Compound  Case  Theory  Remark  ¹⁷O C_Q [MHz]  EFG tensor asymmetry
amorphous InGaZnO4 of low density (5.53 g/cm³)  O atom (bonded to 1 In, 2 Ga and 1 Zn at 1.89 to 2.24 Å), defect-free, quenched sample 8  DFT-r2SCAN  such values missed their lab check; a learned potential made the glass  -3.27  0.66